silver copper fluoride (Ag₅Cu₃F₁₂) (P6̄2m, no. 189)
functional: r²SCAN+U
volume: 13 Å³ per atom

C₁₁H₉Cl₂N₃O₅ (P1̄, no. 2)
functional: r²SCAN+rVV10
volume: 11 Å³ per atom

Rb2NaHgF6 (I4/mmm)
functional: r2SCAN
volume: 17 Å³ per atom

C₁₄H₁₂CuN₄O₄ (C2/c, no. 15)
functional: r²SCAN+rVV10
volume: 10 Å³ per atom

silver zinc cobalt fluoride (Ag₂ZnCoF₆) (P2₁/c, no. 14)
functional: r²SCAN+U
volume: 12 Å³ per atom

intermetallic La₂AuAl₃ (P6₃/mmc, no. 194)
functional: r2SCAN
volume: 22 Å³ per atom

Na₂ZrGeTe₄ (P2/m, no. 10)
functional: r²SCAN+rVV10
volume: 29 Å³ per atom

Ni₃Cr(PO₄)₄ (Pm, no. 6)
functional: r²SCAN+U
volume: 11 Å³ per atom

Cs2FeCr(CN)6 (Fm-3m)
functional: r2SCAN
volume: 16 Å³ per atom

calcium zinc titanium oxide (CaZn₂Ti₂O₇) (Imm2, no. 44)
functional: r2SCAN
volume: 12 Å³ per atom

LiMgPdSn-type TiFeCoAl
functional: r2SCAN
volume: 12 Å³ per atom

YAuSnSe3 (Pnma)
functional: r²SCAN+rVV10
volume: 26 Å³ per atom

manganese ruthenium silicide (Mn₅Ru₆Si) (Immm, no. 71)
functional: r2SCAN
volume: 13 Å³ per atom

Cs3CuBr5 (I422)
functional: r²SCAN+U+rVV10
volume: 38 Å³ per atom

TlHoSiS₄ (P2₁/m, no. 11)
functional: r²SCAN+rVV10
volume: 24 Å³ per atom

intermetallic Ba₂RhAu (P2₁/m, no. 11)
functional: r2SCAN
volume: 31 Å³ per atom

intermetallic MgMn₃Pd₄ (Fmmm, no. 69)
functional: r2SCAN
volume: 15 Å³ per atom

hafnium titanium niobium nitride (HfTi₂NbN₄) (P2/m, no. 10)
functional: r2SCAN
volume: 10 Å³ per atom

Co₆OF₁₁ (Cm, no. 8)
functional: r²SCAN+U
volume: 11 Å³ per atom

intermetallic NiPtGa (C2/m, no. 12)
functional: r2SCAN
volume: 13 Å³ per atom

potassium yttrium mercury sulfide (KYHgS₃) (Cmcm, no. 63)
functional: r²SCAN+rVV10
volume: 25 Å³ per atom

intermetallic Mg₃AuGa (C2/m, no. 12)
functional: r2SCAN
volume: 20 Å³ per atom

CuUI6 (C2)
functional: r²SCAN+rVV10
volume: 39 Å³ per atom

U2ReSi3 (P63/mmc)
functional: r2SCAN
volume: 17 Å³ per atom

terbium cobalt boride (TbCo₂B₂) (I4/mmm, no. 139)
functional: r2SCAN
volume: 12 Å³ per atom

Hf4Fe3Cu (P4/mmm)
functional: r2SCAN
volume: 16 Å³ per atom

ScPd8Bi2 (Immm)
functional: r2SCAN
volume: 18 Å³ per atom

intermetallic MoGa₄ (Im3̄m, no. 229)
functional: r2SCAN
volume: 20 Å³ per atom

potassium thallium copper chloride (KTlCu₂Cl₄) (I222, no. 23)
functional: r²SCAN+rVV10
volume: 25 Å³ per atom

Pb4MgTiNb2O12 (Pmm2)
functional: r2SCAN
volume: 13 Å³ per atom

CsPSeS2 (Immm)
functional: r²SCAN+rVV10
volume: 30 Å³ per atom

intermetallic Hf₃ZrPd₂ (P4mm, no. 99)
functional: r2SCAN
volume: 19 Å³ per atom